formula; space group; functional; result
RhMg2Y; No. 63; DFT (r2SCAN); "bare Drude plasma energy 3.97 eV; minimum unscreened plasma energy over polarizations 3.50 eV; lowest plasmon energy ħω_pl 11.69 eV; plasmonic figure of merit −ε′/ε″ at 633 nm 0.21; solar absorptance α_s (opaque) 38 %; T_vis of a 10 nm film 30 %"
Y2ZnGa5; I4mm; DFT (r2SCAN); "bare Drude plasma energy 5.03 eV; lowest plasmon energy ħω_pl 14.15 eV; plasmonic figure of merit −ε′/ε″ at 633 nm 0.44; solar absorptance α_s (opaque) 30 %; T_vis of a 10 nm film 12 %; hyperbolic bandwidth 0.00 eV"
InIrCu2; No. 123; DFT (r2SCAN); "bare Drude plasma energy 5.40 eV; minimum unscreened plasma energy over polarizations 3.85 eV; lowest plasmon energy ħω_pl 14.68 eV; plasmonic figure of merit −ε′/ε″ at 633 nm 0.24; solar absorptance α_s (opaque) 39 %; T_vis of a 10 nm film 29 %"
TiPtGa; P63/mmc; DFT (r2SCAN); "bare Drude plasma energy 3.59 eV; minimum unscreened plasma energy over polarizations 3.50 eV; plasmonic figure of merit −ε′/ε″ at 633 nm 0.02; solar absorptance α_s (opaque) 42 %; T_vis of a 10 nm film 26 %; mean imaginary part of the interband dielectric function from 800 to 2500 nm 36"